DFT results

| Formula | Space group | System | Method | Result |
|---|---|---|---|---|
| Al<sub>6</sub>MoNb | P4/mmm | uniaxial strain ∥ [001]: -4.5%, transverse dimensions constant | optB88-vdW | density of states within about 0.2 eV of the Fermi energy 0.497 states/eV per atom; energy relative to the unstrained structure 26.22 meV atom⁻¹; uniaxial stress (tension positive) -12.64 GPa |
| Bi<sub>3</sub>Be<sub>4</sub>Na | R-3m | - | r2SCAN meta-GGA | density of states within about 0.2 eV of the Fermi energy 0.110 states/eV per atom |
| Pt<sub>5</sub>Co<sub>3</sub> | P4/mmm | - | DFT-LDA | density of states within about 0.2 eV of the Fermi energy 1.001 states/eV per atom; degree of spin polarisation around E<sub>F</sub> -48.45 %; largest local magnetic moment (spin contribution) 1.927 μ_B |
| RaCr2Bi2 | I4/mmm | at 1 GPa | TM | density of states within about 0.2 eV of the Fermi energy 0.567 states/eV per atom; largest local magnetic moment (spin contribution) 3.713 μ_B |